Computed values

amorphous SiO2 with 4.1 OH per nm², reaction [C2H2N3]* + Ru(tmm)(CO)3 → [C2H2N3]Ru(tmm)(CO)2* + CO (Ru(tmm)(CO)3 = tricarbonyl(trimethylenemethane)ruthenium) at a full inhibitor layer of 1,2,4-triazole (bound by triazole + OH* → C2H2N3* + H2O; 3.4 per nm²), 1.45 nm² cell by HSE06-D3(BJ)//r²SCAN+rVV10 (remark: not checked against measurements; an unconfirmed saddle; one patch of a glass that a learned potential made; the slab has a lower form) => transition-state energy referenced to the reactants at infinite separation 1.32 eV, ΔE‡ (from the adsorbed state) 1.93 eV